Computed values

r2SCAN+rVV10 run on amorphous Si oxynitride with 19% N (remark: a learned potential made the glass; this method failed its lab check; its conductivities tend to be low) finished: Allen-Feldman thermal conductivity at 300 K = 1.00 W/(m K), thermal diffusivity at 300 K = 0.563 mm²/s
r²SCAN run on glassy SiN (atomic ratio Si:N = 42.9:57.1), Br interstitial defect (Br(i)), averaged over sites, E_F = E_VBM, chemical potential from solid Br2 (remark: the same calculation in HSE06 failed its lab check in oxides; a learned potential made the glass) finished: formation energy (charge +1) = 2.31 eV, formation energy (charge 0) = 2.84 eV, formation energy (charge -1) = 3.50 eV
r2SCAN+rVV10 run on glassy In0.61Ga0.32Zn0.07Ox (remark: a learned potential made the glass) finished: harmonic heat capacity (100 K) = 0.179 J/(g K), harmonic heat capacity (150 K) = 0.259 J/(g K), harmonic heat capacity (200 K) = 0.320 J/(g K), harmonic heat capacity (250 K) = 0.365 J/(g K), harmonic heat capacity (300 K) = 0.398 J/(g K), harmonic heat capacity (400 K) = 0.439 J/(g K)
r2SCAN with HSE06's shift run on glassy In0.54Ge0.25Sn0.15Zn0.06O1.67 (remark: a learned potential made the glass) finished: refractive index at 633 nm = 2.015
r2SCAN+rVV10 run on glassy Si-N-C (39 at.% N and 16 at.% C, balance Si, mass density 2.666 g cm⁻³) (remark: a learned potential made the glass) finished: harmonic heat capacity (100 K) = 0.166 J/(g K), harmonic heat capacity (150 K) = 0.330 J/(g K), harmonic heat capacity (200 K) = 0.485 J/(g K), harmonic heat capacity (250 K) = 0.619 J/(g K), harmonic heat capacity (300 K) = 0.729 J/(g K), harmonic heat capacity (400 K) = 0.888 J/(g K)
r2SCAN+rVV10 run on amorphous As40Ge30Se30 (remark: a learned potential made the glass; this method failed its lab check; its conductivities tend to be low) finished: Allen-Feldman thermal conductivity at 300 K = 0.185 W/(m K), thermal diffusivity at 300 K = 0.126 mm²/s
r2SCAN+rVV10 run on amorphous Ge25Ga8Te67 (remark: a learned potential made the glass) finished: density = 5.39 g/cm³
HSE run on glassy O-In (40 at.% In, balance O), Se atom occupying an In site (Se(In)), ⟨…⟩ over sites (remark: this method failed its lab check; a learned potential made the glass) finished: effective correlation energy U (charge +2) = -1.10 eV, effective correlation energy U (charge +1) = 2.74 eV
HSE run on glassy O-Ga (40 at.% Ga, balance O), Mg atom occupying a Ga site (Mg(Ga)) (remark: this method missed its lab check; a learned potential made the glass) finished: standard deviation over sites of the vertical level above valence band (charge 0 to -1) = 0.24 eV
HSE run on glassy O-Si (33.3 at.% Si, balance O), Be atom occupying a Si site (Be(Si)) (remark: this method failed its lab check; a learned potential made the glass; HSE06 spreads holes too much in silica) finished: standard deviation over sites of the transition level above valence band (0/-1) = 0.35 eV, standard deviation over sites of the transition level above valence band (-1/-2) = 0.17 eV
r2SCAN with HSE06's shift run on glassy Ge0.14Sb0.18Se0.68 (remark: a learned potential made the glass) finished: refractive index at 1550 nm = 2.817
r2SCAN+rVV10 run on glassy Zn0.41In0.32Si0.27O1.43 (remark: a learned potential made the glass) finished: density = 5.058 g/cm³, Young's modulus = 90.672 GPa, mean coordination of the cations = 4.615, mean bond length = 1.970 Å, formation energy = -2.096 eV/atom
r2SCAN+rVV10 run on glassy Ge0.25As0.4Se0.35 (remark: a learned potential made the glass) finished: harmonic heat capacity (100 K) = 0.220 J/(g K), harmonic heat capacity (150 K) = 0.268 J/(g K), harmonic heat capacity (200 K) = 0.291 J/(g K), harmonic heat capacity (250 K) = 0.304 J/(g K), harmonic heat capacity (300 K) = 0.311 J/(g K), harmonic heat capacity (400 K) = 0.319 J/(g K)
r²SCAN run on amorphous Co59Ta20Fe15B6 (remark: a learned potential made the glass) finished: density = 11.0 g/cm³
r2SCAN+rVV10 run on glassy Si-N (38 at.% N, balance Si, mass density 2.821 g cm⁻³) (remark: a learned potential made the glass) finished: electronic dielectric constant = 9.71, static dielectric constant = 14.8
r2SCAN+rVV10 run on glassy carbon-hydrogen (66 at.% C and 34 at.% H, mass density 2.547 g cm⁻³) (remark: a learned potential made the glass) finished: Young's modulus = 413.509 GPa, mean coordination = 3.661, mean bond length = 1.497 Å, formation energy = 0.316 eV/atom, pressure = 22.742 GPa